Simulation summary

With OFR2, we obtain for a Zr dopant on a La site (Zr_La) in LaCoIn5 [P4/mmm] (1 out of 4) a mean density of states in a window of roughly ±0.4 eV centred on E_F of 0.467 states/eV per atom.